When H in an interstitial position in 4H-silicon carbide (4H polytype, charge -1, C3v symmetry) is calculated with RPBE at r2SCAN's lattice, the ⟨d(H–Si)⟩ (defect H, 4 neighbors, 96-site cell, 1 k-point) is 1.813 Å.